Simulation summary

orthorhombic Nb2AsP (Imm2), -0.75% biaxial strain parallel to (001) by DFT-PBE → computed band gap 0.00 eV
rhombohedral Mg3Zn2O5 (R-3m) by vdW-DF-cx → computed band gap 2.85 eV
LiHS (Pmc21), -3% uniaxial strain along [010] by HSE06@PBE → computed band gap 4.60 eV
tetragonal Sr2ZrHfO6 (P4/mmm) by DFT (r2SCAN) → computed band gap 4.02 eV